Calculated properties

With GGA-PBEsol, we obtain for CoPd<sub>2</sub> [Immm, #71] (biaxially strained by +2.25% in the (001) plane, cell otherwise fixed) a ⟨d<sub>NN</sub>⟩ of 2.648 Å, a shortest Co–X distance (X in the first shell) of 2.681 Å and a maximum distance from Co to its first-shell neighbors of 2.740 Å.